optB88-vdW//rev-vdW-DF2 predicts that MoO2Br adsorbed on Si-terminated Mo3Si(110) precovered with 17.7 Si per nm² (1.35 nm² cell) (remark: the same calculation in rev-vdW-DF2 missed its lab check on clean surfaces; the surface itself rearranges; the search may have missed a lower arrangement of the layer) has an adsorption energy, with more negative values meaning stronger binding of -3.84 eV. ωB97M-V//r2SCAN+rVV10 gives InMe3 adsorbed on Si(111), with one OH on each top Si atom (coverage 0.87 per nm², intact) (remark: not checked against measurements; an idealized termination; at best metastable, as a reacted form is lower in r2SCAN+rVV10) an E$_{ad}$ (negative values indicate attraction to the surface) of -0.81 eV.